DFT results

## trigonal Ca$_2$MgO$_3$ [P-3m1], Eu substituting for Ca (EuCa), at the chemical potential limit most favorable to the defect
r²SCAN with HSE06 band edges results
energy of defect formation with the Fermi level at the gap centre: 0.31 eV

## orthorhombic SrY$_2$O$_4$ [Cmcm], Gd substituting for Y (GdY), at the chemical potential limit most favorable to the defect
r²SCAN with HSE06 band edges results
energy of defect formation with the Fermi level at the gap centre: 0.04 eV

## tetragonal SrMg$_3$SiN$_4$ [I4$_1$/a], O substituting for N (ON), 16f site at (0.09, 0.09, 0.95), most favorable growth conditions for the defect
r²SCAN with HSE06 band edges results
energy of defect formation with the Fermi level at the gap centre: 0.37 eV

## rhombohedral TeSe$_2$ [R-3m], Te vacancy defect (VTe), at the chemical potential limit most favorable to the defect
r²SCAN+rVV10 with HSE06 band edges results
remark: further charges may be stable
energy of defect formation with the Fermi level at the gap centre: 1.22 eV